Simulation summary

With GGA-PBEsol, we obtain for the (100) surface of MgZn2Te3 (space group Imm2) (6.5 Å film) a computed Eg^dir of 2.026 eV.

Calculations on a neutral vacancy on the magnesium sublattice (8-fold site) in ordered Mg0.625Hg0.375 (space group P6_3/mcm) (32-atom supercell) with GGA-PBE yield a DOS near EF (about ±0.4 eV) of 0.367 states/eV per atom.

With GGA-PBEsol, we obtain for ordered Ge0.125Si0.875 (space group C2/m) a lattice parameter a of 25.35 Å, a b of 3.869 Å and a lattice constant c of 6.695 Å.

With HSE06@PBE, we obtain for the (001) surface of HfO2 (space group Pbca) (15.1 Å film) a conduction band minimum below the vacuum level of 3.36 eV. As measured, HfO2 (phase not stated) has an electron affinity of 2.7 eV.